{"formula": "W2PbBaO8", "sg": "I-4", "xc": "DFT-LDA", "calculated band gap [eV]": 3.44}
{"formula": "TiSi", "sg": "Cmmm", "case": "-3.6% uniaxial strain along [001]", "experimental value": "unstrained TiSi (Pnma): band gap 0 eV (metallic, no gap)", "xc": "DFT (PBE)", "calculated band gap [eV]": 0.00}
{"formula": "ordered Ge0.75Si0.25O2", "sg": "P2/m", "case": "(010) biaxial strain, ε = +2.4%", "xc": "DFT (PBEsol)", "calculated band gap [eV]": 1.85}
{"formula": "Ba2SbVO6", "sg": "P4/mmm", "case": "FM", "xc": "LDA+U", "calculated band gap [eV]": 0.00}
{"formula": "AlBN2", "sg": "P3m1", "case": "4 GPa", "xc": "DFT-LDA", "calculated band gap [eV]": 3.99}
{"formula": "SrSnHf2O6", "sg": "P4/mmm", "xc": "GW (G0W0@PBE)", "calculated band gap [eV]": 3.96}
{"formula": "In3AlB2N6", "sg": "Cm", "xc": "rev-vdW-DF2", "remark": "doubtful: the gap is so narrow that the bands may be crossed or inverted", "calculated band gap [eV]": 0.02}
{"formula": "Al2GaInN4", "sg": "Pm", "case": "(010) biaxial strain, ε = +1.5%", "xc": "DFT (PBEsol)", "calculated band gap [eV]": 1.41}